Calculated properties

Q: What does r2SCAN give for Sc4Pb3Ge [Cm]?
A: The average distance d_avg from Pb to the 9 nearest atoms is 3.061 Å and the average distance d_avg from Ge to the 9 nearest atoms is 3.027 Å.